Computed values

La3MgBi5 in P63/mcm, (10-10) surface
functional: r2SCAN+rVV10
workfunction: 3.90 eV

EuRhIn2 in Cmcm, (112) slab
functional: DFT (r2SCAN)
workfunction: 3.74 eV

Ta2Ru in I4/mmm, (110) surface
functional: DFT (PBEsol)
workfunction: 4.57 eV

Li4Pt3Zn2 in Cccm, (130) slab
functional: r2SCAN+rVV10
workfunction: 3.14 eV

GeSiTe3 in P-31m, (10-12) slab
functional: r2SCAN+D4
workfunction: 4.83 eV

GdPd in Cmcm, (010) slab
functional: DFT (r2SCAN)
workfunction: 2.97 eV

SrPdIn2 in Cmcm, (130) slab
functional: DFT (r2SCAN)
workfunction: 3.53 eV

Y2Hf2N3 in C2/m, (20-1) slab
functional: DFT (r2SCAN)
workfunction: 3.04 eV

hcp Tm in P63/mmc, (10-11) surface
functional: r2SCAN+rVV10
workfunction: 3.32 eV
observed: Tm (P63/mmc): work function = 3.1 eV (polycrystal)

Y5Au2 in C2/c, (312) surface
functional: DFT (r2SCAN)
workfunction: 3.15 eV

L12 NbRu3, (111) slab
functional: DFT (r2SCAN)
workfunction: 4.65 eV

La2RhAu in P21/m, (100) slab
functional: DFT (r2SCAN)
workfunction: 2.62 eV

CuMnHfS4 in Imma, (001) slab
functional: DFT (r2SCAN)
workfunction: 5.61 eV

SrPtZn in Pnma, (210) slab
functional: DFT-LDA
workfunction: 3.22 eV

YGa2 in P6/mmm, (10-11) surface
functional: DFT (r2SCAN)
workfunction: 4.09 eV

Ti2PtGa in P4/mmm, (111) slab
functional: DFT (r2SCAN)
workfunction: 4.48 eV